Computed values

According to r2SCAN meta-GGA, cubic TaMoCo<sub>4</sub> (space group #216) has an interband contribution to ε<sub>2</sub> at 0.5 eV of 92, an interband contribution to ε<sub>2</sub> at 0.75 eV of 102, an interband contribution to ε<sub>2</sub> at 1 eV of 71, an interband contribution to ε<sub>2</sub> at 1.25 eV of 43, an interband contribution to ε<sub>2</sub> at 1.5 eV of 30 and an interband contribution to ε<sub>2</sub> at 2 eV of 28.